Crystal & Symmetry & Case & Method & Remark & N(E) within ~0.2 eV of EF [states/eV per atom] & Average Fermi velocity [10⁵ m/s] & Strain energy per atom [meV/atom] & Average in-plane stress (σxx + σyy)/2 (tensile > 0) [GPa] \\
\hline
HfTe & P4/nmm & +1.2% biaxial strain in the (001) plane & HSE06+D3(BJ) & doubtful: it relaxed to a cell whose proportions differ from the given one's by over 8% & 0.331 & 3.618 & 3.490 & 2.440 \\